Compound  Functional  Remark  Energy of Mg in the substitutional position above its ground-state configuration there [eV]  Relative energy of the substitutional Mg–vacancy pair on Cu sites, referenced to the most stable Mg state there [eV]  ΔE_int for Mg (interstitial or interstitialcy, relative to the most stable Mg state there) [eV]
intergranular diffusion of Mg along the Σ9 (221)[1-10] symmetric tilt boundary in fcc Cu  RPBE  the same calculation in r2SCAN missed its lab check  0.00  0.02  0.75